Simulation summary

Crystal  System  Functional  Result
first intermediate in the aqueous cleavage of the Ge-H bond of Ge(OH)3-H by OH⁻  3 further explicit waters, etchant at 1 mol/L, associative path; at this point: adduct  B3LYP-D4/C-PCM  germanium–hydrogen separation along the bond to the leaving group 1.541 Å
gaseous GeH2(vinyl)⁻  singlet, anion of: dihydrido(vinyl)germanium  ωB97X-D3(BJ)  distance from the germanium centre to a ligand hydrogen atom 1.604 Å; distance from the germanium centre to a ligand carbon atom 2.011 Å; minimum bond angle θ(C–Ge–H) 95 deg; largest angle subtended at Ge by C and H 96 deg; bond angle ∠(H–Ge–H) 95 deg